Calculations on tetragonal Mg$_4$In$_3$Sn [P4/mmm] with PBEsol+D3(BJ) yield a formation energy from the elements of -0.17 eV per atom.
Calculations on orthorhombic yttrium orthoscandate (YScO$_3$) [Pmn2$_1$] with PBEsol yield a formation energy from the elements of -3.51 eV per atom.
With MACE-MPA-0 (machine-learned potential), we obtain for cubic titanium mononitride (TiN) [F-43m] a formation energy from the elements of -1.44 eV per atom. Measurements on TiN (Fm-3m) find a formation enthalpy of -337.86 kJ/mol (298 K).
Calculations on tetragonal RhCo$_3$Ni$_2$Cu$_6$ [I4/mmm] with MACE-MPA-0 (machine-learned potential) yield a formation energy from the elements of 0.14 eV per atom.